First-principles data

Crystal & Space group & Case & Functional & Remark & Result \\
\hline
O vacancy near the SiO2/Al0.25Ga0.75N interface, polar faces of Al0.25Ga0.75N & - & 1.4 Å into the amorphous SiO2 from interface 1, the metal face, (0001), of Al0.25Ga0.75N against SiO2, at a site bonded to 1 Ga + 2 Si & r2SCAN & one site in one model; a metastable level in HSE06; includes a wider rearrangement of the stack; the carrier is trapped on other atoms nearby; not converged with the cell's size; the same calculation in HSE06 missed its lab check & thermodynamic charge-state transition energy (+2/+1) from the valence band top of Al0.25Ga0.75N 2.14 eV; thermodynamic charge-state transition energy (+1/0) from the valence band top of Al0.25Ga0.75N 2.22 eV \\
solid Pt(C11H21N2)(allyl) (C11H21N2 has SMILES CC(=CC(C)=NC(C)C)[N-]C(C)C) & - & molecular crystal, space group P21/c, 4 formula units per primitive cell, hypothetical packing copied from the Pd analogue & rev-vdW-DF2 & - & dens. 1.915 g/cm3; unit-cell length along the unique axis 17.087 Å \\
clean wurtzite ZnO(10-10) surface & - & recoil ejection of Zn from the surface, kick along the outward normal to the Zn atom, which has 3 Zn-O bonds to the surface and lies 0.34 Å below the highest atom, 1.34 nm² cell at 0 K, one trajectory after a recoil of 9.847 eV & r2SCAN molecular dynamics & - & PE gain (t = 9.73 fs) 0.64 eV; PE gain (t = 20.5 fs) 2.17 eV; PE gain (t = 32.82 fs) 4.10 eV; PE gain (t = 45.03 fs) 5.36 eV; PE gain (t = 62.19 fs) 6.01 eV; PE gain (t = 83.18 fs) 7.22 eV \\
V2N & P-31m & dissolved Re, rich limits set by the pure elements or spontaneous vacancies, ignoring other compounds & RPBE on r2SCAN geometries & not checked against measurements & equilibrium Ea for interstitial diffusion from the ground-state site, V-rich 5.85 eV; equilibrium Ea for interstitial diffusion from the ground-state site, N-rich 7.12 eV \\
tungsten(IV) selenide (WSe2) & - & selenium recoil atom, 2H polytype, bonded to 3 W, 150-atom cell at 0 K, at r2SCAN+rVV10's lattice, kicked about 3° off [10-10], 65° from pointing at a bonded neighbour, on a line that passes 1.5 Å from the W atom 3.9 Å ahead, one trajectory after a recoil of 51.4 eV & r2SCAN & not checked against measurements & max. PE over trajectory frames (perfect lattice taken as zero) 40.50 eV \\
low-density amorphous structure of InGaZnO4 at 4.75 grams per cubic centimetre & - & Zn atom (neighbours O at 2.00, 2.00, 2.04 and 2.18 Å; H at 1.88 Å; nearest metal In at 3.14 Å; 1.88 Å from the defect) at two interstitial H from a split H2 (charge 0; as one H on metal and a hydroxyl; the metals nearest to either H are Zn at 1.9 Å, In at 1.9 Å, Ga at 2.4 Å, In at 2.5 Å and Zn at 3.2 Å) & r2SCAN & not checked against measurements; a learned potential made the glass; with the core hole its sign may differ & initial-state Zn 1s core-level binding energy shift relative to the Zn average in the defect-free film 0.57 eV; Zn 1s BE shift (initial state only, same atom, defective minus pristine) 0.20 eV \\
In-Ga-Zn oxide (amorphous, 2:1:1 metal atomic ratio) & - & O atom (of a hydroxyl; neighbours In at 2.10 Å (which has 5 O), In at 2.17 Å (5 O), In at 2.27 Å (6 O); H at 0.997 Å; 1.0 Å from the defect) at interstitial H (charge +1; as a hydroxyl; nearest metals In at 2.4 Å, In at 2.5 Å, Ga at 2.6 Å, In at 2.8 Å and In at 3.0 Å), 1 eV broadening, energy scale calibrated to ZnO's measured peak & r2SCAN with half a core hole & such values missed their lab check; a learned potential made the glass & O K-edge absorption onset at a cross section of 0.25 Mb 533.65 eV; normalized first moment of the O K-edge XAS spectrum over 528–548 eV 540.14 eV; O K-edge NEXAFS peak position (1st of 2) 535.5 eV; energy position of oxygen K-edge XANES peak 2 of 2 540.1 eV \\
N_O defect near the interface between amorphous HfO2 and the amorphous InGa3Zn2O8 beneath it & - & 1.1 Å into the amorphous HfO2 from interface 1, at a site bonded to 3 Hf & HSE06 & one site in one model; includes a wider rearrangement of the stack; not converged with the cell's size; this method missed its lab check & defect effective U parameter centered on charge state +4 0.65 eV; defect effective U parameter centered on charge state +3 0.02 eV; defect effective U parameter centered on charge state +2 -0.37 eV; defect effective U parameter centered on charge state +1 0.08 eV; defect effective U parameter centered on charge state 0 -0.37 eV \\